Computed values

Formula	Theory	Remark	Common logarithm of the desorption rate coefficient k_des in s⁻¹ at 200 °C	Common logarithm of the desorption rate coefficient k_des in s⁻¹ at 300 °C	Common logarithm of the desorption rate coefficient k_des in s⁻¹ at 400 °C
MoOF2 adsorbed on Mo(111)	detailed balance with unit sticking on rev-vdW-DF2	this method missed its lab check on binding energies	-44.5	-33.5	-25.7